DFT results

At the HSE level, substitutional tin on the aluminum site (Sn_Al) (5-fold site) in BaAuAl₆ (space group P4/mmm) (1-in-24 replacement) shows an electronic DOS in a window of about ±0.4 eV centered on the Fermi energy of 0.224 states/eV per atom.
According to r²SCAN+SOC, La3ZnO (space group Imma) has an electronic DOS in a window of about ±0.4 eV centered on the Fermi energy of 0.680 states/eV per atom.
At the HSE level, a neutral rhodium-site vacancy (V_Rh) (8-fold site) in Ru₂Rh₃CoAl₆ (space group I4/mmm) (24-atom supercell) shows an electronic DOS in a window of about ±0.4 eV centered on the Fermi energy of 0.180 states/eV per atom.
According to BEEF-vdW, substitutional gallium on the iridium site (Ga_Ir) (13-fold site) in Ir₃Si (space group I4/mcm) (1-in-24 replacement) has an electronic DOS in a window of about ±0.4 eV centered on the Fermi energy of 0.583 states/eV per atom.
At the GGA-PBEsol level, neutral antisite carbon on the silicon sublattice (C_Si) (site 1 of 6) in NbSi₃C₄ (space group Pm) (32-atom supercell) shows an electronic DOS in a window of about ±0.4 eV centered on the Fermi energy of 0.233 states/eV per atom.
According to HSE, the neutral nickel self-interstitial (Niᵢ) in AgNiTe₂ (space group R3̄m) (28-atom supercell) has an electronic DOS in a window of about ±0.4 eV centered on the Fermi energy of 0.452 states/eV per atom.
At the GGA-PBEsol level, MoNiSi (space group Pnma) shows an electronic DOS in a window of about ±0.4 eV centered on the Fermi energy of 0.713 states/eV per atom.
According to GGA-PBEsol, L12 NbRu₃ (space group Pm3̄m) has an electronic DOS in a window of about ±0.4 eV centered on the Fermi energy of 1.098 states/eV per atom.
According to r²SCAN+D3(BJ), substitutional sulfur on the tellurium site (S_Te) (site 2 of 5) in TiPt₄Se₅Te₅ (space group P3m1) (1-in-15 replacement) has an electronic DOS in a window of about ±0.4 eV centered on the Fermi energy of 0.364 states/eV per atom, a spin polarisation near the Fermi level of 9.61 %, a net spin magnetisation per cell of 0.403 μB and a highest spin magnetic moment among all atomic sites of 0.161 μB.
At the HSE level, Sr₂AgGe₂ (space group C2/m) shows an electronic DOS in a window of about ±0.4 eV centered on the Fermi energy of 0.310 states/eV per atom.
According to r²SCAN, Ag7Cu2 (space group C2/m) has an electronic DOS in a window of about ±0.4 eV centered on the Fermi energy of 0.270 states/eV per atom.
At the rVV10 level, neutral antisite selenium on the tellurium sublattice (Se_Te) (site 1 of 3) in Pt₃SSe₂Te₃ (space group Cm) (27-atom supercell) shows an electronic DOS in a window of about ±0.4 eV centered on the Fermi energy of 0.334 states/eV per atom.